Simulation summary

1. N_O near the a-Al₂O₃/a-InGaZn₄O₇ interface, 6.4 Å into the amorphous InGaZn4O7 from interface 1: HISS (remark: one site in one model; includes a wider rearrangement of the stack; the same calculation in HSE06 missed its lab check) (+3/+2) charge transition level above the VBM of amorphous InGaZn₄O₇ 1.66 eV, (+2/+1) charge transition level above the VBM of amorphous InGaZn₄O₇ 1.91 eV, (+2/-1) charge transition level above the VBM of amorphous InGaZn₄O₇ 1.96 eV, (+1/-1) charge transition level above the VBM of amorphous InGaZn₄O₇ 1.98 eV
2. O vacancy with 2 added H atoms near the amorphous HfO₂/amorphous InGaZn₄O₇ interface, 0.9 Å into the amorphous InGaZn4O7 from interface 2: HISS (remark: one site in one model; one charge is only metastable; a nearby site is lower; a lower state of another sort isn't counted; includes a wider rearrangement of the stack; the same calculation in HSE06 missed its lab check) (+2/+1) charge transition level above the VBM of amorphous InGaZn₄O₇ 5.29 eV